DFT results

Crystal & Symmetry & Functional & Crystal density [g/cc] & Energy relative to competing phases [meV/atom] & DOS(E_F) [per eV per atom] \\
\hline
Ir3YB & Cm & DFT-PBEsol & 15.09 & 27 & 0.49 \\